Simulation summary

| Compound | Space group | Functional | Remark | Result |
|---|---|---|---|---|
| PaCaSb2 | I4_1/amd, no. 141 | r²SCAN | - | largest local moment 1.00 μB; magnetic polarization J 0.09 T; absolute spin polarisation at the Fermi level 95 %; E(lowest non-FM order) − E(FM) 46.8 meV per magnetic atom |
| Ti4CrCo8Si16O51 | P1, no. 1 | r²SCAN+U+rVV10 | the magnetic order is undecided | largest local moment 2.58 μB; magnetic polarization J 0.25 T; E(lowest non-FM order) − E(FM) 0.0 meV per magnetic atom |
| AlCrSi | Fdd2, no. 43 | r²SCAN | - | largest local moment 1.14 μB; magnetic polarization J 0.31 T; absolute spin polarisation at the Fermi level 100 %; E(lowest non-FM order) − E(FM) 33 meV per magnetic atom |
| Zn4Ir9Co2Ta3 | Cmmm, no. 65 | r²SCAN | - | largest local moment 1.50 μB; magnetic polarization J 0.00 T; absolute spin polarisation at the Fermi level 0.00 %; E(lowest non-FM order) − E(FM) -21 meV per magnetic atom |
| V3Ca5LiO9 | C2/m, no. 12 | HSE06 | the magnetic order is undecided | largest local moment 2.22 μB; magnetic polarization J 0.11 T; E(lowest non-FM order) − E(FM) -77 meV per magnetic atom |
| Co5Fe3 | Cmmm, no. 65 | r²SCAN | - | largest local moment 3.05 μB; magnetic polarization J 2.35 T; absolute spin polarisation at the Fermi level 58 %; E(lowest non-FM order) − E(FM) 139 meV per magnetic atom |
| Mo2Ni6Sb2O17 | R32, no. 155 | r²SCAN+U+rVV10 | the magnetic order is undecided | largest local moment 1.70 μB; magnetic polarization J 0.00 T; E(lowest non-FM order) − E(FM) -13 meV per magnetic atom |
| G-phase Co16Zr6Ge7 | - | r²SCAN | - | largest local moment 1.37 μB; magnetic polarization J 0.00 T; absolute spin polarisation at the Fermi level 0.00 %; E(lowest non-FM order) − E(FM) -43 meV per magnetic atom |
| MgCu14O16 | P-1, no. 2 | r²SCAN+U+rVV10 | - | largest local moment 0.65 μB; magnetic polarization J 0.00 T; E(lowest non-FM order) − E(FM) -40 meV per magnetic atom |
| monoclinic MoO2 | P21/c | r²SCAN | the magnetic order is undecided | largest local moment 0.25 μB; magnetic polarization J 0.00 T; absolute spin polarisation at the Fermi level 0.00 %; E(lowest non-FM order) − E(FM) -3.1 meV per magnetic atom |
| Ba3NiRu2O9 | P63/mmc | r²SCAN | - | largest local moment 1.72 μB; magnetic polarization J 0.00 T; E(lowest non-FM order) − E(FM) -27 meV per magnetic atom |
| NbTaS3 | Cm, no. 8 | r²SCAN | - | largest local moment 1.16 μB; magnetic polarization J 0.13 T; E(lowest non-FM order) − E(FM) 2 meV per magnetic atom |
| Fe5Pt4Au | P4/mmm | r²SCAN | the magnetic order is undecided | largest local moment 3.30 μB; magnetic polarization J 1.44 T; absolute spin polarisation at the Fermi level 59 %; E(lowest non-FM order) − E(FM) 3 meV per magnetic atom |
| AgCd30CmTe24S8 | Cm, no. 8 | r²SCAN+rVV10 | the magnetic order is undecided | largest local moment 6.69 μB; magnetic polarization J 0.04 T; E(lowest non-FM order) − E(FM) 0.0 meV per magnetic atom |
| CaGd3Tb4N8 | I4/mmm | r²SCAN | 4f moments left out | largest local moment 6.90 μB; magnetic polarization J 0.97 T; absolute spin polarisation at the Fermi level 86 %; E(lowest non-FM order) − E(FM) 15 meV per magnetic atom |
| Cu9O10 | P-1, no. 2 | r²SCAN+U+rVV10 | the magnetic order is undecided | largest local moment 0.63 μB; magnetic polarization J 0.00 T; absolute spin polarisation at the Fermi level 0.00 %; E(lowest non-FM order) − E(FM) -30 meV per magnetic atom |
| Ba24Zr3RuO31S | P4mm | r²SCAN | the magnetic order is undecided | largest local moment 1.20 μB; magnetic polarization J 0.02 T; E(lowest non-FM order) − E(FM) 0.0 meV per magnetic atom |
| Ta2SnSeS4 | P-1, no. 2 | r²SCAN+rVV10 | - | largest local moment 0.27 μB; magnetic polarization J 0.00 T; absolute spin polarisation at the Fermi level 0.00 %; E(lowest non-FM order) − E(FM) -27 meV per magnetic atom |
| ZrSc2Y2GdO12 | Cm, no. 8 | r²SCAN | the magnetic order is undecided | largest local moment 6.87 μB; magnetic polarization J 0.37 T; E(lowest non-FM order) − E(FM) -1 meV per magnetic atom |
| Ti23CrO48 | Pmmm, no. 47 | r²SCAN+U | - | largest local moment 1.75 μB; magnetic polarization J 0.00 T; E(lowest non-FM order) − E(FM) -2 meV per magnetic atom |
| K2CuV2O8 | P2_1, no. 4 | r²SCAN+U | the magnetic order is undecided | largest local moment 0.62 μB; magnetic polarization J 0.06 T; E(lowest non-FM order) − E(FM) -1 meV per magnetic atom |
| Ti2BO | Cmcm, no. 63 | r²SCAN | the magnetic order is undecided | largest local moment 0.30 μB; magnetic polarization J 0.00 T; absolute spin polarisation at the Fermi level 0.00 %; E(lowest non-FM order) − E(FM) -1 meV per magnetic atom |
| Ag31Cu15Hg2P16O64 | P1, no. 1 | r²SCAN | the magnetic order is undecided | largest local moment 0.39 μB; magnetic polarization J 0.00 T |
| ReBiO4 | C2/c, no. 15 | r²SCAN | - | largest local moment 0.57 μB; magnetic polarization J 0.00 T; absolute spin polarisation at the Fermi level 0.00 %; E(lowest non-FM order) − E(FM) -34 meV per magnetic atom |